| Compound | System | Method | Remark | log10 r (r in s⁻¹ per free site), from the gas phase at 1 Torr and 100 °C | log10 r (r in s⁻¹ per free site), from the gas phase at 1 Torr and 200 °C | log10 r (r in s⁻¹ per free site), from the gas phase at 1 Torr and 300 °C | log10 r (r in s⁻¹ per free site), from the gas phase at 1 Torr and 400 °C | log10[k(100 °C)/s⁻¹], starting from the adsorbed state | log10[k(200 °C)/s⁻¹], starting from the adsorbed state |
|---|---|---|---|---|---|---|---|---|---|
| α-cristobalite SiO2(101) with 4.9 single Si-OH groups per nm² | reaction O-SbCl2* + H2S → O-SbCl(SH)* + HCl (co-reactant's ligand exchange; following O-H* + SbCl3 → O-SbCl2* + HCl; the grafted Sb is bonded to one O of the surface), periodic surface cell, 1.63 nm² | transition-state theory on ωB97M-V//r²SCAN+rVV10 | r2SCAN+rVV10 missed its lab check on barriers; a higher saddle may lie on the way | -5.2 | -3.8 | -2.9 | -2.2 | -0.7 | 1.7 |
| H-saturated Ge(100)-(2×1) dimer surface, one H per dimer atom | reaction Ge-H* + InMe3 → Ge-Me* + InHMe2 (ligand's swap with surface hydrogen), periodic surface cell, 1.28 nm² | transition-state theory on rev-vdW-DF2//r²SCAN+rVV10 | not checked against measurements | -9.6 | -7.6 | -6.3 | -5.3 | -2.5 | 0.6 |